Computed values

## scheelite-type scandium vanadate, +2% biaxial strain in the (110) plane, other dimensions held
r2SCAN meta-GGA results
strain-induced change in total energy: 8.972 meV/atom
mean in-plane stress σ$_∥$ (positive = tensile): 6.558 GPa

## PbSnSeS in Pmm2, +1% biaxial strain in the (100) plane
DFT (PBEsol) results
strain-induced change in total energy: 1.528 meV/atom
mean in-plane stress σ$_∥$ (positive = tensile): 0.923 GPa

## beryllium oxide in P4$_2$/mnm, +1% uniaxial strain along [001], other dimensions held
DFT (PBEsol) results
strain-induced change in total energy: 0.791 meV/atom
applied uniaxial stress (σ > 0 for tension): 4.521 GPa

## Ga$_2$In$_2$AsSb$_3$ in Pmm2, -1% biaxial strain in the (100) plane
DFT (PBEsol) results
strain-induced change in total energy: 1.845 meV/atom
mean in-plane stress σ$_∥$ (positive = tensile): -0.986 GPa